NiLi8 (space group I4/mmm) by SG4 → calculated energy gap 0.00 eV
Sr8Sn3GeP8 (space group P1), using the Ba8Sn3GeP8 cell parameters by r2SCANh → calculated energy gap 1.04 eV
Sr4AuZn3 (space group Pmm2), under biaxial strain of -1% in the (001) plane by HSE06 → calculated energy gap 0.00 eV
ordered Mg0.8Hg0.2S (space group R-3m) by HSE06 → calculated energy gap 1.77 eV
Na2HF (space group P4/mmm) by HSE06 → calculated energy gap 4.85 eV
C14H16Cl2N2O6 (space group P-1), under 1.5 GPa pressure by r2SCAN+rVV10 → calculated energy gap 1.59 eV
FeCoSi (space group P63/mmc), on the lattice of FeCoGa by LDA (VWN) → calculated energy gap 0.00 eV
Hf2NbFe4Ge4 (space group Immm) by PBEsol+DMFT → calculated energy gap 0.00 eV